GaMn₂ZrHf₃Sb₂ in Amm2 by PBEsol (remark: not the ground state) -> mean distance from Mn to its 11 nearest neighbours 3.063 Å
SrTeF₆ (010) surface in C2/m, 9.5-Å-thick slab by HSE06 -> electron affinity 2.68 eV
double perovskite LuBa₂SbO₆, neutral interstitial helium, 40-atom cell, μi = μi(pure element) by r2SCAN -> defect formation energy 1.63 eV
NiAl3 in Pnma by r2SCAN -> density of states within about 0.4 eV of the Fermi level 0.268 states/eV per atom
TiZrSe₃Te in P3m1, substitutional niobium on the titanium site, on 1 of 4 sublattice sites by rVV10 -> density of states within about 0.4 eV of the Fermi level 0.410 states/eV per atom
InAuSb (11-20) surface in P3m1, 10.1-Å-thick slab by r²SCAN+SOC -> density of states within about 0.2 eV of the Fermi level 0.498 states/eV per atom
Ru2CuO6 in P42/mnm, (100) surface, 9.0 Å film by PBEsol -> density of states within about 0.2 eV of the Fermi level 0.679 states/eV per atom
RbSbS₂ in P-1, substitutional phosphorus on the sulfur site (site 3 of 4), on 1 of 16 sublattice sites by HSE06 -> lattice constant a 6.670 Å, lattice constant b 6.695 Å, lattice constant c 12.21 Å, mean distance from the doped site to its nearest neighbour 2.512 Å, change in volume per atom 2.038 %
IrRuMgGe in F-43m by HSE06 -> density of states within about 0.2 eV of the Fermi level 0.206 states/eV per atom, mean Fermi velocity 11.40 10⁵ m/s
AlCuBaSi₂ in I-4m2, substitutional zinc on the silicon site, on 1 of 10 sublattice sites by optB88-vdW -> density of states within about 0.4 eV of the Fermi level 0.236 states/eV per atom
Cd5ZnSe5Te in Pmm2, Au substituting for Cd (site 5 of 5), 1 in 10 by optB86b-vdW (remark: doubtful) -> net spin moment of the cell 0.350 μB, largest spin moment on one atom 0.084 μB
Pt₃RhCa₂Si₄ in P-4m2, neutral silicon vacancy (site 1 of 3), 40-atom cell, μi = μi(pure element) by SCAN+rVV10 (remark: doubtful: it includes the strain energy of another functional's geometry) -> defect formation energy 1.78 eV
InAlSe2 in Cc, (010) surface, 4.3 Å film by PBEsol -> surface energy 0.40 J/m²
CdAuKSe₂ in P-1, neutral gold interstitial, 30-atom supercell by HSE06 (remark: doubtful: a missing or small moment may come from starting with too little spin, or none) -> calculated widest gap near the Fermi level 1.945 eV, calculated gap between filled and empty levels 0.000 eV
Bi₂Au₃Na₂Rb in R-3m by N12 -> calculated widest gap near the Fermi level 0.203 eV, calculated gap between filled and empty levels 0.203 eV
KN₃ (11-20) surface in R-3m, 6.2-Å-thick slab by HSE06 -> calculated smallest direct gap 4.628 eV
RuB in P-6m2, Mo substituting for Ru, 1 in 18 by PET-OMAD-S (machine-learned potential) -> substitution energy 0.60 eV
Al₂CuPt₂MnTi₂ in P-4m2, substitutional germanium on the aluminum site, on 1 of 8 sublattice sites by r2SCAN -> lattice constant a 4.282 Å, lattice constant c 6.100 Å, mean distance from the doped site to its 8 nearest neighbours 2.652 Å, change in volume per atom 0.173 %
Al₃BP₂As₂ in R3m, neutral boron vacancy, 32-atom supercell by r2SCAN -> mean outward shift of the defect site's first shell of neighbours 0.098 Å, largest shift of a host atom 0.477 Å
Ni₂LiSi (110) surface in Fm-3m, 5.8-Å-thick slab by HISS -> density of states within about 0.2 eV of the Fermi level 0.321 states/eV per atom
CaZnIn in P-62m by PBEsol -> lowest optical phonon at the zone centre (negative if imaginary) 57.34 cm⁻¹
WNbS₃Te in Pm, neutral niobium antisite on the tungsten site, 36-atom supercell by r²SCAN-L -> density of states within about 0.4 eV of the Fermi level 0.500 states/eV per atom
ZrNiIr in Imma by HSE06 (remark: doubtful: it includes the strain energy of another functional's geometry) -> energy of formation -0.67 eV per atom
BaI₄ (100) surface in P-1, 11.5-Å-thick slab by r²SCAN+D3(BJ)-ATM -> calculated band gap 1.76 eV
SiSn in Fmmm, neutral tin vacancy, 32-atom supercell by BEEF-vdW -> density of states within about 0.4 eV of the Fermi level 0.227 states/eV per atom
Zn₃AuCa, (100)-cut slab, thickness of about 8 Å, with substitution of the outermost Au by Ag by HSE06 -> work function 3.53 eV
CoAl5 in P-3m1 by HSE06 -> calculated band gap 0.00 eV
Sn₃AuCuAg₂Pd₅ in Cm by BEEF-vdW (remark: doubtful: it includes the strain energy of another functional's geometry) -> energy of formation -0.26 eV per atom
CdMgO₂ (100) surface in Pmmn, 9.4-Å-thick slab by rVV10 -> ionization potential 4.89 eV
MoTaN (110) surface in P4/nmm, 6.5-Å-thick slab by PBEsol -> work function 3.90 eV
Bi₂SrBa₃S in Immm by r²SCAN+SOC -> mean electron mass 0.24 electron masses
HfNb11 in Cmmm, (010) surface, 13.9 Å film by AM05 (remark: doubtful: it includes the strain energy of another functional's geometry) -> surface energy 2.40 J/m²